First-principles data

With HSE06@PBE, we obtain for the (1 1 0) facet of NaCl (film thickness 4.0 Å) a calculated min. direct gap of 5.769 eV. When bulk NaCl (NaCl structure, Fm-3m) is measured, the band gap is 8.6 eV.
With PBE+D3(BJ), we obtain for Ti2WMoS8 (Pmm2) a volume per atom of 17.7 A^3/atom.